First-principles data

HSE06 on r²SCAN geometries predicts that an O atom (bonded to 1 In and 3 Ga; 3.70 Å from the defect) at interstitial H (charge -1; as H on metal; nearest metals Ga at 1.7 Å, Zn at 1.8 Å, Ga at 2.5 Å, In at 2.9 Å and In at 3.2 Å) in amorphous InGaZnO4 (cooled at 3 K/ps) (remark: such values missed their lab check; a learned potential made the glass; usually not the lowest form at this charge) has a ¹⁷O QCC (C_Q) of 2.56 MHz.